Computed values

| crystal | space group | case | functional | result |
|---|---|---|---|---|
| rhombohedral CrVF₆ | R3̄, no. 148 | transition: Curie | PBE force theorem, Monte Carlo | Curie temperature by the force theorem 122 K |
| cubic K₂NiCl₆ | Fm3̄m, no. 225 | - | HSE | theoretical band gap 1.52 eV |
| orthorhombic NaSnVO₄ | Imma, no. 74 | - | r²SCAN | energy of formation -2.13 eV/atom |
| rhombohedral Li₂NiMn₃O₈ | R3̄m, no. 166 | - | GGA-PBE | volume 9.9 Å³/atom |
| orthorhombic NaSrRu₄Ge₄ | F222, no. 22 | - | r²SCAN | volume 20.1 Å³/atom |
| triclinic Hg₂AuTe₂F | P1̄, no. 2 | - | r²SCAN+D4 | theoretical least direct gap 1.32 eV |
| rhombohedral TlCrS₂ | R3̄m, no. 166 | - | GGA-PBE | theoretical band gap 0.00 eV |
| cubic KBaYWO₆ | F4̄3m, no. 216 | - | r²SCAN | density 6.25 g/cm³; energy above competing phases -16 meV/atom; cohesive energy 6.20 eV/atom |
| monoclinic K₂HfO₃ | C2/m, no. 12 | - | r²SCAN | density 5.53 g/cm³; energy above competing phases 5 meV/atom; cohesive energy 5.48 eV/atom |
| tetragonal BeMn₂N₂ | I4/mmm, no. 139 | - | r²SCAN | lead of parallel spins over the best other order -565 meV per magnetic atom |
| tetragonal HoTa₄C₅ | I4/m, no. 87 | - | GGA-PBE | energy of formation -0.54 eV/atom |
| orthorhombic NaTiCl₄ | Cmcm, no. 63 | - | r²SCAN+rVV10 | volume 23.3 Å³/atom |